HSE06 gives orthorhombic TiNbTaC3 in Imm2, #44 a computed band gap of 0.0 eV.